Simulation summary

We ran HSE06 with spin–orbit coupling on holes in chalcopyrite BeSnAs2 (I-42d) and found that its 300 K Seebeck coefficient when doped to 1e+18 carriers per cubic centimeter is 376 μV/K, its 300 K Seebeck coefficient when doped to 1e+19 carriers per cubic centimeter is 210 μV/K, its 300 K Seebeck coefficient when doped to 1e+20 carriers per cubic centimeter is 94 μV/K and its 300 K Seebeck coefficient when doped to 1e+21 carriers per cubic centimeter is 34 μV/K. When p-type conduction in mercury cadmium sulfide (HgCdS$_2$) (Pna2$_1$, No. 33) is calculated with r2SCAN with spin–orbit coupling (remark: The undoped crystal's own electrons and holes change the coefficient by 10 μV/K or more up to 10¹⁹ per cm³ at 900 K, and the second set's often at heavier doping and lower temperature too. Those values hang on the gap, and on giving electrons and holes the same relaxation time. r2SCAN usually makes a gap too narrow. HSE06 gives these bands a gap of 1.33 eV), the 600 K Seebeck coefficient when doped to 1e+18 carriers per cubic centimeter is 659 μV/K, the 600 K Seebeck coefficient when doped to 1e+19 carriers per cubic centimeter is 466 μV/K, the 600 K Seebeck coefficient when doped to 1e+20 carriers per cubic centimeter is 273 μV/K and the 600 K Seebeck coefficient when doped to 1e+21 carriers per cubic centimeter is 109 μV/K. We ran HSE06 with spin–orbit coupling on conduction electrons in CsBe$_2$(BO$_3$)F$_2$ (CBBF) (R32, No. 155) and found that its (S²σ/τ)_max at T = 300 K is 3.0 ×10¹⁰ W/(m K² s), its (S²σ/τ)_max at T = 600 K is 8.2 ×10¹⁰ W/(m K² s) and its (S²σ/τ)_max at T = 900 K is 15 ×10¹⁰ W/(m K² s). We ran r2SCAN+rVV10 on Br$_4$ORb$_6$ (R-3c, No. 167) (remark: without LO-TO splitting) and found that its ω$_{max}$(Γ) is 269 cm-1. We ran r2SCAN on α-barium pentafluoroaluminate and found that its ε(0) is 8.3. When conduction electrons in cesium mercury oxide (Cs$_2$HgO$_2$) (I4/mmm, No. 139) is calculated with r2SCAN with spin–orbit coupling, the 600 K Seebeck coefficient when doped to 1e+18 carriers per cubic centimeter is -739 μV/K, the 600 K Seebeck coefficient when doped to 1e+19 carriers per cubic centimeter is -541 μV/K, the 600 K Seebeck coefficient when doped to 1e+20 carriers per cubic centimeter is -345 μV/K and the 600 K Seebeck coefficient when doped to 1e+21 carriers per cubic centimeter is -166 μV/K. When La3CuGeSe7 (P63) is calculated with r2SCAN+rVV10, the Ge–Se nearest-neighbor distance is 2.32 Å, the Cu–Se nearest-neighbor distance is 2.37 Å and the La–Se nearest-neighbor distance is 2.98 Å. We ran r2SCAN+rVV10 on Gd$_3$Au$_3$Bi$_4$ intermetallic (I-43d, No. 220) (temp. 600 K) and found that its 100 × F$_{cubic}$/F$_{harmonic}$ at classical thermal displacements is 29, its Γ$_{4ph}$ as a percentage of Γ$_{total}$ for heat-carrying phonons is 10 and its percentage contribution of tunneling to thermal conductivity is 21.